Simulation summary

Task: estimate the PBEsol+DMFT result for Fe5 Ga2 Pb1 in I4/mmm, #139.
Answer: largest screened d-shell local moment in the paramagnetic phase 2.488 μB and maximum equal-time d-shell moment 2.704 μB

Q: What does DFT-LDA give for ZnInAsTe in R3m?
A: The E$_{f}$ is -0.24 eV/atom.

Task: estimate the EAM (force field) result for AlNi2Cu5 in C2/m.
Answer: volume per atom 12.1 Å3/atom

Task: estimate the PET-OMat-S (machine-learned potential) result for CoNiSi2 in Pmc21 (+1% biaxial strain in the (001) plane, other dimensions held).
Answer: elastic strain energy 2.743 meV/atom and mean in-plane stress (negative in compression) 3.600 GPa

Task: estimate the N12 result for Co1 Ga1 Ni1 V1 in F$\bar{4}$3m, #216.
Answer: theoretical band gap 0.00 eV

Q: What does rev-vdW-DF2 give for S1 Se7 Sn3 Ti1 in Pm, #6 (-2.4% biaxial strain parallel to (001))?
A: The R at 589 nm is 36.09 %, the n(589 nm) is 3.512, the k (589 nm) is 1.274, the n(193 nm) is 1.196 and the k (193 nm) is 2.386.

Task: estimate the DFT-LDA result for Ni1 Pt4 in I4/mmm, #139 (remark: doubtful).
Answer: magnetization M 0.14 μB/atom

Q: What does N12-SX give for Al3 As3 B5 Sb5 in P3m1, #156?
A: The theoretical band gap is 0.00 eV.

Task: estimate the rVV10 result for Te2SbAsCl2 in Cm.
Answer: E$_{f}$ -0.50 eV/atom

Task: estimate the r²SCAN result for Y2CoCrO6 in R-3.
Answer: magnetization M 0.67 μB/atom

Q: What does mBEEF give for Ni7 Ta1 in Fm$\bar{3}$m, #225?
A: The magnetization M is 0.30 μB/atom.

Task: estimate the rev-vdW-DF2 result for niobium trisulphide-I in P$\bar{1}$, #2.
Answer: volume per atom 19.0 Å3/atom

Q: What does r²SCAN give for Cu1 Pd2 Sn1 in P4/mmm, #123?
A: The bulk elastic modulus is 156 GPa.

Q: What does r2SCAN+D3(BJ) give for S8 Sn3 Ta1 in P$\bar{3}$m1, #164 (-0.5% biaxial strain parallel to (0001))?
A: The lattice parameter a is 3.569 Å, the lattice parameter c is 23.81 Å, the ρ is 5.018 g/cm3, the mean nearest-neighbour distance is 2.535 Å, the shortest bond length from Ta to its first coordination sphere is 2.507 Å and the distance from tantalum to the furthest atom in its first coordination sphere is 2.507 Å.

Q: What does r²SCAN give for Ag1 Au1 S1 Se2 Si1 in P2$_{1}$, #4 (remark: doubtful: the cells may differ in a second way, such as a distortion that only some of them made, so their differences needn't come from the stated change)?
A: The median energy of optical transitions is 5.189 eV.

Task: estimate the OFR2 result for Ag1 Au2 Co3 Sb6 in R$\bar{3}$, #148.
Answer: density of states N(E) averaged over approximately E$_{F}$ ± 0.4 eV 0.660 states/eV per atom

Q: What does HSE give for Ag1 Au1 Ba1 Ge2 in I$\bar{4}$m2, #119?
A: The theoretical band gap is 0.00 eV.

Q: What does WC give for Ni4Cd3Al in I4/mmm?
A: The density of states N(E) averaged over approximately E$_{F}$ ± 0.2 eV is 0.593 states/eV per atom.

Q: What does RPA@r2SCAN give for Co1 Ni2 Si3 in P4/mmm, #123?
A: The E$_{f}$ is -0.17 eV/atom.

Task: estimate the mBEEF result for carbon ditelluride in Cmce, #64 (at a pressure of 3 GPa).
Answer: theoretical band gap 0.00 eV

Q: What does r2SCAN+SOC give for B6 Cr1 Nb2 in P6/mmm, #191?
A: The theoretical band gap is 0.00 eV.

Q: What does MACE-MPA-0 (machine-learned potential) give for Nb3W5 in Im-3m?
A: The E$_{f}$ is -0.05 eV/atom.

Task: estimate the r²SCAN result for NbWMoS6 in P3m1 (+3% uniaxial strain along [11-20]).
Answer: density of states N(E) averaged over approximately E$_{F}$ ± 0.2 eV 0.293 states/eV per atom

Task: estimate the HSE result for Hf2TaGe2 in P4/mbm.
Answer: theoretical band gap 0.00 eV